Computed values

compound	case	theory	remark	thermochemical threshold energy at 0 K [eV]
gas-phase dissociative ionization e⁻ + SnH2Et2 → SnH2Et⁺ + C2H5 + 2 e⁻	-	B2GP-PLYP-D3(BJ)//ωB97X-D3(BJ)	not checked against measurements	9.66
reaction VO(OH)3(g) + e⁻ → V(OH)3⁻(g) + O(g)	-	ωB97M-V//ωB97X-D3(BJ)	not checked against measurements; unsure, as CCSD(T) disagrees	4.82
the gas-phase dissociative ionization e⁻ + SiH2F → SiHF + H⁺ + 2 e⁻	-	ωB97M-V//ωB97X-D3(BJ)	not checked against measurements	15.77
gas-phase dissociative electron attachment e⁻ + Zr(NH2)(NMe2)2 → Zr(NH2)(NMe2)⁻ + NMe2	-	r²SCAN-D4//ωB97X-D3(BJ)	not checked against measurements	3.45
gas-phase dissociative electron attachment e⁻ + TeMe(CF3) → TeMe⁻ + CF3	-	B2GP-PLYP-D3(BJ)//ωB97X-D3(BJ)	not checked against measurements	0.56
electron-induced dipolar dissociation of gaseous AlH2Cl into H⁻ and AlHCl⁺	-	ωB97M-V//ωB97X-D3(BJ)	not checked against measurements	10.16
the gas-phase dissociative electron attachment e⁻ + GeCl3(OAc) → GeCl2(OAc) + Cl⁻	-	PBE0-D3(BJ)//ωB97X-D3(BJ)	not checked against measurements	0.18
dissociative electron ionisation of an isolated ZnHCl molecule giving neutral ZnCl, H⁺ and 2 outgoing electrons	-	CCSD(T)//ωB97X-D3(BJ)	not checked against measurements	17.04
gas-phase electron-impact dissociative ionization HfO + e⁻ → Hf⁺ + O + 2e⁻	-	r²SCAN-D4//ωB97X-D3(BJ)	not checked against measurements; includes a large, rough spin-orbit shift; an atom's spin-orbit lowering may be too small	14.78
the gas-phase dissociative electron attachment e⁻ + Zr(OEt) → Zr⁻ + OEt	-	B2GP-PLYP-D3(BJ)//ωB97X-D3(BJ)	not checked against measurements; spin-contaminated; an atom's spin-orbit lowering may be too small; a structure keeps a stray imaginary mode	4.64
the gas-phase ion-pair formation e⁻ + CF3SF5 → SF5⁻ + CF3⁺ + e⁻	parent molecule: trifluoromethylsulfur pentafluoride	B2GP-PLYP-D3(BJ)//ωB97X-D3(BJ)	not checked against measurements	7.65
gas-phase dissociative ionization e⁻ + TiCpMe2 → TiCpMe⁺ + CH3 + 2 e⁻	-	CCSD(T)//ωB97X-D3(BJ)	not checked against measurements	8.86
gas-phase dissociative electron attachment e⁻ + GaBr3(NCMe) → GaBr2(NCMe) + Br⁻	NCMe: acetonitrile	PBE0-D3(BJ)//ωB97X-D3(BJ)	not checked against measurements	0.46
gas-phase dissociative ionization e⁻ + InMe2(hfac) → InMe(hfac)⁺ + CH3 + 2 e⁻	hfac: hexafluoroacetylacetonato	ωB97M-V//ωB97X-D3(BJ)	not checked against measurements	9.51
the gas-phase ion-pair formation e⁻ + GeCl2(OEt) → GeCl2⁻ + OEt⁺ (rearranged) + e⁻	-	r²SCAN-D4//ωB97X-D3(BJ)	not checked against measurements	6.61
the gas-phase dissociative ionization e⁻ + B(NMe3) → B⁺ + NMe3 + 2 e⁻	-	r²SCAN-D4//ωB97X-D3(BJ)	not checked against measurements	9.87
the gas-phase dissociative ionization e⁻ + RhH(PF3)3 → Rh(PF3)3⁺ + H + 2 e⁻	-	PBE0-D3(BJ)//ωB97X-D3(BJ)	not checked against measurements	10.41
gas-phase DEA channel SnF(OH) + e⁻ → SnF⁻ + OH	-	B2GP-PLYP-D3(BJ)//ωB97X-D3(BJ)	not checked against measurements	3.07
gas-phase reaction e + HfCl(NH3) → NH3⁺ + HfCl + 2e	-	B2GP-PLYP-D3(BJ)//ωB97X-D3(BJ)	not checked against measurements; spin-contaminated	11.23
WH2F2⁺ + F + 2e⁻ channel in electron ionization of gaseous WH2F3	-	r²SCAN-D4//ωB97X-D3(BJ)	not checked against measurements	13.15
reaction C2N2(g) + e⁻ → NCC⁻(g) + N(g)	parent molecule: cyanogen	ωB97M-V//ωB97X-D3(BJ)	not checked against measurements	5.80
CH3⁺ + F + 2e⁻ channel in electron ionization of gaseous CH3F	-	r²SCAN-D4//ωB97X-D3(BJ)	-	14.67
gas-phase dissociative ionization e⁻ + i-C3F7 → CF3CCF3⁺ (rearranged) + F + 2 e⁻	parent molecule: heptafluoroisopropyl radical	B2GP-PLYP-D3(BJ)//ωB97X-D3(BJ)	not checked against measurements	13.19
the gas-phase dissociative electron attachment e⁻ + TeCl(NHMe) → Te(NHMe) + Cl⁻	-	r²SCAN-D4//ωB97X-D3(BJ)	not checked against measurements	-0.81
the gas-phase dissociative electron attachment e⁻ + SnF2(OH)2 → SnF2(OH) + OH⁻	-	B2GP-PLYP-D3(BJ)//ωB97X-D3(BJ)	not checked against measurements	1.93
dissociative electron ionisation of an isolated CHClBr molecule giving neutral CHCl, Br⁺ and 2 outgoing electrons	-	ωB97M-V//ωB97X-D3(BJ)	not checked against measurements; a ground state's spin is unsure	14.57
gas-phase dissociative ionization e⁻ + PH2(SMe) → PH(SMe) + H⁺ + 2 e⁻	-	ωB97M-V//ωB97X-D3(BJ)	not checked against measurements	16.61
gas-phase dissociative electron attachment e⁻ + Ta(NEt)Cl3 → Ta(NEt)Cl2⁻ + Cl	-	B2GP-PLYP-D3(BJ)//ωB97X-D3(BJ)	not checked against measurements	3.55
gas-phase dissociative electron attachment e⁻ + SiMe3(NMe2) → SiMe3 + NMe2⁻	-	PBE0-D3(BJ)//ωB97X-D3(BJ)	not checked against measurements	3.43
reaction SiHCl2I(g) + e⁻ → SiHCl2⁻(g) + I(g)	-	r²SCAN-D4//ωB97X-D3(BJ)	not checked against measurements	0.90
the gas-phase dissociative ionization e⁻ + AlF2I → AlF2 + I⁺ + 2 e⁻	-	PBE0-D3(BJ)//ωB97X-D3(BJ)	not checked against measurements	13.77
gas-phase ion-pair formation e⁻ + Ir(EtCp)(cod) → Ir(EtCp)⁻ + cod⁺ + e⁻	cod: 1,5-cyclooctadiene	PBE0-D3(BJ)//ωB97X-D3(BJ)	not checked against measurements	12.61